Crystal & Space group & Case & Theory & Remark & Ionization potential (IP) [eV] \\
\hline
(010)-oriented orthorhombic Hg₃S₂Se surface & Cmc2₁ & 3.6 Å film & PBEsol & - & 5.34 \\
(001)-oriented monoclinic CsVSe₂ surface & C2/c & 8.0 Å film & r²SCAN & - & 4.19 \\
Cd2OTe & I-42d & (110) surface, 8.2 Å film & TM & - & 5.21 \\
(110)-oriented chalcopyrite Ga₀.₅Al₀.₅As surface & - & 10.0 Å film & mBEEF & - & 5.59 \\
monoclinic SnPtS₂Se₂ & C2/m & sheet, 2 layers & r2SCAN+D3(BJ) & - & 5.93 \\
CoAlCl₆ & - & rhodium replacing cobalt (RhCo) in a sheet, 1 in 4 & PBEsol & - & 6.78 \\
(001)-oriented monoclinic BeP₂ surface & P2₁/c & 3.4 Å film & HSE06 & - & 5.85 \\
(010)-oriented monoclinic Pb₅CdS₆ surface & C2/m & 18.5 Å film & PBEsol & - & 4.48 \\
(100)-oriented orthorhombic InGaSSe surface & Pmn2₁ & 5.8 Å film & r²SCAN & - & 5.49 \\
(110)-oriented orthorhombic Cu₂SnSSe₂ surface & Cmc2₁ & 17.6 Å film & HSE06 & - & 5.69 \\
(010)-oriented monoclinic CuMnBiSe₃ surface & P2₁/m & 3.9 Å film & PBEsol & not the ground state & 4.85 \\
(100)-oriented tetragonal Fr₄OCl₂ surface & I4/mmm & 14.5 Å film & HISS & - & 3.10 \\
(010)-oriented monoclinic PbCd₂ZnSe₄ surface & Cm & 10.6 Å film & PBEsol & - & 5.11 \\
(100)-oriented tetragonal YScInN₃ surface & P4/nmm & 9.9 Å film & LDA & - & 4.17 \\
UB₂O₆ & - & sheet & LDA+U & - & 8.48 \\
ScAgTe2O8 & Cmmm & (010) surface, 10.7 Å film & mBEEF & - & 6.06 \\